Computed values

## Ag₅In intermetallic [#155], gallium substitutional on indium, sublattice concentration 1/4
r2SCAN+D4+SOC results
density of electronic states g(E) within roughly 0.4 eV on either side of the Fermi level: 0.253 states/eV per atom

## YAg₇Al₅ intermetallic [#5], neutral silver vacancy (next to 5 Ag, 5 Al and 2 Y), supercell size: 26 atoms
TM results
density of electronic states g(E) within roughly 0.4 eV on either side of the Fermi level: 0.332 states/eV per atom

## NbAgIn₂ intermetallic [#123]
sX-LDA results
density of electronic states g(E) within roughly 0.4 eV on either side of the Fermi level: 0.262 states/eV per atom

## MnAgZn intermetallic [#129], neutral zinc vacancy, supercell size: 24 atoms
PBEsol results
remark: doubtful
density of electronic states g(E) within roughly 0.4 eV on either side of the Fermi level: 0.598 states/eV per atom
spin polarisation in the vicinity of the Fermi level: -3.09 %
net spin magnetisation per cell: 0.348 Bohr magnetons
largest local magnetic moment (spin contribution): 1.066 Bohr magnetons

## Sc₂ZrGa₉ intermetallic [#123]
HSE06 results
density of electronic states g(E) within roughly 0.4 eV on either side of the Fermi level: 0.310 states/eV per atom

## TaNb5As2P4 [Cm], neutral As vacancy (site 1 of 2), 36-atom cell
r2SCAN results
density of electronic states g(E) within roughly 0.4 eV on either side of the Fermi level: 0.328 states/eV per atom

## Ti₂WNi intermetallic [#225], hafnium substitutional on titanium, sublattice concentration 1/16
HSE06 results
density of electronic states g(E) within roughly 0.4 eV on either side of the Fermi level: 0.410 states/eV per atom

## Ni3GeS2Se2 [C2]
PBEsol results
density of electronic states g(E) within roughly 0.4 eV on either side of the Fermi level: 0.743 states/eV per atom